Computed values

1. CoNi3Te4O4 (I4mm): DFT-PBEsol (remark: doubtful: the cell and its end members may not have kept one structure) E_mix (ref. NiTeO and CoTeO, both P4/nmm) -26.86 meV/atom
2. CoNiTe2O2 (P4mm): DFT-r2SCAN (remark: doubtful: the cell and its end members may not have kept one structure) E_mix (ref. NiTeO and CoTeO, both P4/nmm) 12.85 meV/atom